Simulation summary

formula & symmetry & theory & result \\
\hline
Be2CdSe3(010) & Fdd2, no. 43 & HSE06, as a correction to r²SCAN+rVV10 & ionisation potential at the HSE06 level 6.24 eV; electron affinity χ calculated with HSE06 2.86 eV \\
GaSc4S3 & I4/mmm, no. 139 & DFT-r2SCAN & shear modulus 63 GPa; elastic modulus 154 GPa \\
Co4ThLa & Pmmm, no. 47 & DFT-r2SCAN & shear modulus 29 GPa; elastic modulus 79 GPa \\
AlTi2B6 & P6/mmm, no. 191 & DFT-r2SCAN & shear modulus 191 GPa; elastic modulus 451 GPa \\
skutterudite Ir2Sn3Se3(10-11) & R-3, no. 148 & r²SCAN+rVV10 & vacuum work function 4.58 eV \\
smithsonite (ZnCO3) & R-3c & the study of doping limits (r²SCAN, against HSE06's band edges) & n-type doping limit below the conduction band minimum 1.73 eV; VBM-referenced Fermi energy at the hole-doping limit 0.73 eV \\
ScPd5Se & P4/mmm & DFT-r2SCAN & K_0 142 GPa \\
Mg2Si2AsP3(30-1) & C2, no. 5 & DFT-r2SCAN & molecular H2 adsorption energy (DFT, r2SCAN) -0.13 eV \\